Computed values

| crystal | symmetry | system | measured | functional | remark | result |
|---|---|---|---|---|---|---|
| orthorhombic Ba2SiO4 | Pnma | Cr substituting for Si, 1 in 4 | - | GGA-PBEsol | - | energy of substitution 3.66 eV |
| Cs2KIrF6 | #225 | - | - | BLYP | - | GH 15.96 GPa; Hill-averaged Young's modulus 41.39 GPa; C11 67.16 GPa; C12 17.25 GPa; C44 11.74 GPa |
| LaZnGe | #63 | - | - | GGA-PBEsol | - | computed energy band gap 0.00 eV |
| bismuth oxide | #60 | germanium replacing bismuth (Ge_Bi), Ge doping level: 6.25% | undoped Bi2O3 (phase not stated): band gap 2.8 eV (300 K, direct) | r²SCAN | - | computed max. energy gap near EF 2.264 eV; computed electronic gap between occupied and empty levels 0.000 eV |
| CoPd2Cu3Sn2 | #47 | - | - | BEEF-vdW | doubtful: it includes the strain energy of another functional's geometry | ΔH_mix relative to Co3Cu3Sn2 (Pmmm) and Pd3Cu3Sn2 (Pmmm) 27.33 meV/atom |
| Li2SrSnSe4 | I-42m | (100) surface, 7.0 Å film | - | GGA-PBEsol | - | surface energy γ 0.33 J m⁻² |
| NiAg5Au2In16 | #23 | - | - | HSE | - | ΔEf -0.10 eV per atom |
| Co5Ir7 | #65 | - | - | r²SCAN | - | total magnetic moment per atom 0.85 μ_B/atom |
| RuPt5 | #123 | (101)-oriented surface, d_slab = 8.0 Å | - | r2SCAN+SOC | - | work function 5.34 eV |
| Hf3GeO8 | #10 | yttrium replacing hafnium (Y_Hf) (site 1 of 2), 1/6 substitution | - | DSH | doubtful | computed max. energy gap near EF 4.092 eV |
| Ba2PtPd3Ga4 | #21 | - | - | optB88-vdW | - | density of states within about 0.4 eV of the Fermi energy 0.529 states/eV per atom |
| Co2ZnAl3 | #123 | (110)-oriented surface, d_slab = 6.1 Å | - | GGA-PBEsol | - | work function 4.70 eV |
| Cd5Zn2STe6 | #1 | neutral sulfur self-interstitial (S_i), 28-atom host supercell, chemical potentials taken from the elemental phases | - | r2SCAN+rVV10 | doubtful: it includes the strain energy of another functional's geometry | defect formation energy 0.68 eV |
| LiBaP | P-6m2 | (11-20) surface, 8.7 Å film | - | GGA-PBEsol | - | ionization potential 2.65 eV |
| PdNi2Ge2Si | #99 | neutral vacant palladium site (Va_Pd), cell size N_atoms = 24 | - | optPBE-vdW | - | density of states within about 0.4 eV of the Fermi energy 0.475 states/eV per atom |
| Sn2Ge8S2Te7Se | #6 | - | - | GGA-PBEsol | - | mean bond length at the Se site for 3-fold coordination 2.683 angstrom; mean bond length at the Te site for 3-fold coordination 2.827 angstrom |